Calculated properties

| Formula | Case | Theory | Result |
|---|---|---|---|
| 3-atom Sn cluster on bare CoSi₂(111), ending in a Si-Co-Si trilayer | energetically best arrangement flat on the substrate | r2SCAN+rVV10 | shortest Sn-Sn distance within the cluster 3.11 Å; shortest distance to a surface Co atom 2.69 Å; net Bader charge on the cluster 1.08 e; net Hirshfeld spin moment on the cluster 0.0 μB; adhesion energy against the free cluster frozen in this shape (positive if bound) 8.17 eV |
| cluster of 5 Sn atoms on a WS₂ monolayer | most stable three-dimensional or standing geometry | r2SCAN+rVV10 | shortest Sn-Sn distance within the cluster 2.81 Å; shortest distance to a surface S atom 3.08 Å; net Bader charge on the cluster 0.19 e; net Hirshfeld spin moment on the cluster 0.0 μB; adhesion energy against the free cluster frozen in this shape (positive if bound) 0.78 eV |
| a 2-atom Sn cluster on monolayer 1T-SnS2 | lowest heaped or upright form | r2SCAN+rVV10 | shortest Sn-Sn distance within the cluster 2.79 Å; shortest distance to a surface S atom 2.66 Å; net Bader charge on the cluster 0.82 e; net Hirshfeld spin moment on the cluster 1.8 μB; adhesion energy against the free cluster frozen in this shape (positive if bound) 1.10 eV |